DFT results

Calculations on Sr2Pd5Cu2Sb (strontium palladium copper antimonide) (No. 127) with r2SCAN meta-GGA yield a lightness (L*) of 79, an a* of 0.00, a CIELAB b* of 3 and a colour coordinate C* (CIELAB) of 3.

With r2SCAN meta-GGA, we obtain for MnNi6Pt12 (R-3) a number of electrons in occupied 3d states per Mn atom of 5.5, a Mn 3d-band center vs. EF (occupied states) of -2.88 eV, a number of electrons in occupied 3d states per Ni atom of 8.7, a Ni 3d-band center vs. EF (occupied states) of -2.14 eV, a number of electrons in occupied 5d states per Pt atom of 9.0 and a Pt 5d-band center vs. EF (occupied states) of -3.61 eV.